First-principles data

* LiIn(SeO₄)₂ (space group C2/m): DFT (r2SCAN) Eg (r2SCAN, no SOC) 3.19 eV
* CsRbKSb (space group P-3m1): DFT (r2SCAN) Eg (r2SCAN, no SOC) 0.65 eV
* breyite (CaSiO₃): DFT (r2SCAN) Eg (r2SCAN, no SOC) 5.55 eV
* KBaHI₂ (space group P4/nmm): DFT (r2SCAN) Eg (r2SCAN, no SOC) 3.55 eV